formula  system  method  remark  Bader atomic charge of the Ti atom taking part in the reaction, at the transition state [e]  Bader atomic charge of the N atom taking part in the reaction, at the transition state [e]  Bader atomic charge of the Hf atom taking part in the reaction, at the transition state [e]  Bader atomic charge of the Cl atom taking part in the reaction, at the transition state [e]
clean TiN(100)  reaction HfCl4 → HfCl3* + Cl* at a full inhibitor layer of pyridine (bound by pyridine → C5H4N* + ½ H2; 4.5 per nm²), less one molecule per cell,, 1.78 nm² cell  r2SCAN+rVV10  an unconfirmed saddle; other bonds change too  1.96  -1.77  2.25  -0.68